Computed values

[HSE06-D3(BJ)//r2SCAN+rVV10] H-covered Si(111) with one adatom bound to each topmost Si, etch step (*Si)GeH2F + H2O(g) → *SiH + GeH2F(OH)(g) (H2O breaking the last Ge-Si back bond), periodic slab with a lateral area of 1.15 nm² (remark: not checked against measurements): adsorption energy of the pre-reaction complex (negative if exothermic) = -0.27 eV, relative energy of the separated products (separated reactants = 0) = 0.32 eV, energy of the adsorbed products relative to the separated reactants = 0.07 eV, energy required to desorb the volatile reaction product = 0.25 eV